The (110) surface of RuNi (P4/mmm) (12.8 Å film) was studied in PW91 (remark: doubtful: it includes the strain energy of another functional's geometry), where its surface energy equals 2.49 J/m2.